DFT results

Within r²SCAN, P in place of Ru at the RuAl(110) / TaN(0001) (WC-type, Ta-terminated) coincidence interface (on the highest-compression Ru site, 1 solute per 1.51 nm², 6:10 surface-cell ratio, 24.7° in-plane rotation, TaN under 1.6% and -0.5% strain) (remark: not checked against measurements; an idealized interface, with no sites tried inside the TaN; a lower, rearranged form isn't counted) is found to have an energy change on moving the solute from a substitutional site in bulk RuAl to the segregation site of 0.27 eV.